When O3-NaRhO2 (T/K = 600) is calculated with r²SCAN, the v_median of heat carriers along the axis of largest κ is 3.2 km s⁻¹ and the median lifetime of heat-carrying phonons along the direction of highest thermal conductivity is 6.8 ps.
When KYSiS4 (P2_1, No. 4) (T/K = 300) is calculated with r²SCAN, the median group velocity of heat-carrying phonons along the direction of lowest thermal conductivity is 1.4 km s⁻¹ and the median lifetime of the phonons responsible for heat conduction along the hardest heat-flow direction is 9.0 ps.
We ran r²SCAN on gallium antimonate (Cmmm, No. 65) (T/K = 300) and found that its v_median of heat carriers along the axis of largest κ is 3.7 km s⁻¹ and its median lifetime of heat-carrying phonons along the direction of highest thermal conductivity is 11 ps.
We ran r²SCAN+rVV10 on Hf2Se3S (Pmn21) (at 300 K) and found that its median group velocity of heat-carrying phonons along the direction of lowest thermal conductivity is 1.2 km s⁻¹ and its median lifetime of the phonons responsible for heat conduction along the hardest heat-flow direction is 72 ps.
When Sr2Cu2S3 (C2/m, No. 12) (T/K = 300) is calculated with r²SCAN, the median group velocity of heat-carrying phonons along the direction of lowest thermal conductivity is 1.2 km s⁻¹ and the median lifetime of the phonons responsible for heat conduction along the hardest heat-flow direction is 7.9 ps.
When PtGeS3 (C2/m, No. 12) (T/K = 600) is calculated with r²SCAN+rVV10, the v_median of heat carriers along the axis of largest κ is 2.9 km s⁻¹ and the median lifetime of heat-carrying phonons along the direction of highest thermal conductivity is 12 ps.
When Ba2Ag(BO3)2 (C2/m, No. 12) (T/K = 600) is calculated with r²SCAN, the v_median of heat carriers along the axis of largest κ is 1.9 km s⁻¹ and the median lifetime of heat-carrying phonons along the direction of highest thermal conductivity is 2.1 ps.
We ran r²SCAN on SbO(AsO4) (P2_12_12_1, No. 19) (T/K = 600) and found that its median group velocity of heat-carrying phonons along the direction of lowest thermal conductivity is 2.2 km s⁻¹ and its median lifetime of the phonons responsible for heat conduction along the hardest heat-flow direction is 6.4 ps.
We ran r²SCAN+rVV10 on Cs2MnSnTe4 (Fddd) (at 300 K) and found that its median group velocity of heat-carrying phonons along the direction of lowest thermal conductivity is 0.75 km s⁻¹ and its median lifetime of the phonons responsible for heat conduction along the hardest heat-flow direction is 13 ps.
When La2Te4SeS (Amm2) (at 300 K) is calculated with r²SCAN+rVV10, the median group velocity of heat-carrying phonons along the direction of lowest thermal conductivity is 1.5 km s⁻¹ and the median lifetime of the phonons responsible for heat conduction along the hardest heat-flow direction is 39 ps.
When Na2MgCl4 (Pbam, No. 55) (T/K = 300) is calculated with r²SCAN, the v_median of heat carriers along the axis of largest κ is 1.8 km s⁻¹ and the median lifetime of heat-carrying phonons along the direction of highest thermal conductivity is 1.3 ps.
When WMoSe4 (P-6m2) (at 600 K) is calculated with r²SCAN+rVV10, the v_median of heat carriers along the axis of largest κ is 2.4 km s⁻¹ and the median lifetime of heat-carrying phonons along the direction of highest thermal conductivity is 20 ps.